Calculated properties

| formula | space group | functional | ρ [g/cm³] | energy relative to the most stable decomposition products [meV per atom] | cohesive energy Ec [eV/atom] | Fermi-level density of states [per eV per atom] |
|---|---|---|---|---|---|---|
| Ti4LiO8 | #216 | DFT (r2SCAN) | 3.69 | 64 | 6.45 | 0.28 |